| Formula | Symmetry | Case | Method | Remark | Result |
|---|---|---|---|---|---|
| monoclinic Fe9Al2In10 | C2, monoclinic | - | PET-OMat-S (machine-learned potential) | - | volume 17 Å³ per atom |
| monoclinic Ti3Co2Pd2As4 | Pm, monoclinic | point defect Pt_Pd (10-fold site), 1 in 6 | r²SCAN | - | substitution energy 0.0 eV |
| NbRu2RhAl2 | P4mm | Ag substituting for Ru (14-fold site), 1 in 8 | HSE | - | density of states within about 0.4 eV of the Fermi level 0.368 states/eV per atom |
| NaO3 | Imm2 | - | GGA-PBEsol | - | density of states within about 0.2 eV of the Fermi level 0.361 states/eV per atom; mean Fermi velocity 2.106 10⁵ m/s |
| tetragonal Cu2MnSiS4 | I-42m, tetragonal | - | HSE | - | calculated band gap 2.6 eV |
| YSeO3F | P21/c | P substituting for O (3-fold site), 1 in 12 | GGA-PBEsol | - | substitution energy 5.4 eV |
| orthorhombic Cu2CdGeS2Te2 | Fmm2, orthorhombic | point defect O_S, 1 in 8 | SevenNet-0 (machine-learned potential) | - | substitution energy -0.8 eV |
| tetragonal Ag2ZnGeTe4 | I-4, tetragonal | point defect Si_Ge, 1 in 4 | BEEF-vdW | - | calculated widest gap near the Fermi level 0.240 eV; calculated gap between filled and empty levels 0.240 eV |
| tetragonal BaCaIr2N2 | P-4m2, tetragonal | - | HSE | - | density of states within about 0.4 eV of the Fermi level 0.212 states/eV per atom |
| (110) tetragonal zinc bromide surface | I-42d, tetragonal | 8.2 Å film | r²SCAN | - | ionization potential 7.4 eV |
| tetragonal YAgSe2 | P-421m, tetragonal | - | PET-OMat-S (machine-learned potential) | - | elastic constant C44 26.05 GPa; Poisson's ratio (Hill average) 0.286 |
| MgScNi4 | F-43m | neutral Sc-on-Ni antisite, 24-atom cell | N12-SX | - | density of states within about 0.4 eV of the Fermi level 0.403 states/eV per atom |
| tetragonal Cu2P | P4/nmm, tetragonal | - | PET-MAD-S 1.6 (machine-learned potential) | - | lowest optical phonon at the zone centre (negative if imaginary) 47.42 cm⁻¹ |
| cubic MnCoPtAl | F-43m, cubic | neutral point defect Va_Al, 32-atom cell, from the pure elements | GGA-PBEsol | - | formation energy 3.4 eV |
| tetragonal zinc germanium arsenide | P-4m2, tetragonal | point defect In_Ge, 1 in 8 | r²SCAN | doubtful | density of states within about 0.4 eV of the Fermi level 0.206 states/eV per atom |
| tetragonal TaNbSi2P2 | P4mm, tetragonal | neutral point defect Va_Ta, 24-atom cell | HSE | - | density of states within about 0.4 eV of the Fermi level 0.195 states/eV per atom |
| BaCa3Pd | P63/mmc | - | r²SCAN+SOC | doubtful | density of states within about 0.2 eV of the Fermi level 0.862 states/eV per atom |
| GdO2 | C2/m | (010) surface, 3.9 Å film | LDA+U+SOC | - | electron affinity 1.9 eV |
| tetragonal Sc2GeTe4 | I-4m2, tetragonal | - | PET-OMat-S (machine-learned potential) | - | volume 29 Å³ per atom |
| trigonal mercury telluride | P3221, trigonal | point defect Mg_Hg, 1 in 12 | rVV10 | doubtful: it includes the strain energy of another functional's geometry | substitution energy -1.3 eV |
| Ti3Nb2Ru6Al | Pmm2 | neutral Nb vacancy (site 1 of 2), 24-atom cell, from the pure elements | PET-OMat-S (machine-learned potential) | - | formation energy 2.3 eV |
| full-Heusler HfNi2Sn | - | point defect W_Hf, 1 in 8 | PBEsol+DMFT | - | largest lasting moment of a d shell in the paramagnet 0.046 μB; largest instantaneous moment of a d shell 0.977 μB |
| (100) orthorhombic GaAlBAs3 surface | Imm2, orthorhombic | 3.8 Å film | vdW-DF3-opt2 | doubtful: it includes the strain energy of another functional's geometry | surface energy 0.7 J/m² |
| (11-20) rhombohedral CrTi2ZrN4 surface | R3m, rhombohedral | 7.6 Å film | BLYP | - | density of states within about 0.2 eV of the Fermi level 0.451 states/eV per atom; spin polarisation near the Fermi level -3.59 %; largest spin moment on one atom 2.284 μB |
| (110) tetragonal CaRhN surface | P4/mmm, tetragonal | 7.5 Å film | BLYP | doubtful: it includes the strain energy of another functional's geometry | surface energy 0.6 J/m² |
| rhombohedral Ge3Si3C8 | R3m, rhombohedral | point defect P_Si (site 2 of 3), 16.7% P | r²SCAN | - | lattice constant a 3.095 Å; lattice constant c 52.73 Å; mean distance from the doped site to its 4 nearest neighbours 1.846 Å; change in volume per atom -0.325 % |
| HfTa3 | P4/mmm | - | GGA-PBEsol | - | density of states within about 0.4 eV of the Fermi level 1.455 states/eV per atom; shear modulus (Hill average) 54.47 GPa; Young's modulus (Hill average) 148.2 GPa; energy of mixing from Ta and Hf in the Im-3m structure 65.50 meV/atom; Poisson's ratio (Hill average) 0.360; longitudinal speed of sound in a polycrystal 3.913 km/s |
| (11-20) trigonal SrAu2Ga2Sn surface | P-3m1, trigonal | 6.8 Å film | r²SCAN+SOC | doubtful: it includes the strain energy of another functional's geometry | surface energy 0.7 J/m² |
| Rb2Pt3S4 | Fmmm | - | HISS+SOC | - | calculated band gap 2.9 eV |
| Ga3NAsSb | Cm | neutral Ga vacancy (site 1 of 3), 36-atom cell | r²SCAN+SOC | - | density of states within about 0.4 eV of the Fermi level 0.165 states/eV per atom |
| monoclinic rubidium tetrachloroaurate | C2/c, monoclinic | point defect Cd_Au, 1 in 6 | r²SCAN | - | net spin moment of the cell 1 μB; largest spin moment on one atom 0.195 μB |
| (110) orthorhombic In2GaAs3 surface | C2221, orthorhombic | 17.0 Å film | HSE | - | electron affinity 3.7 eV |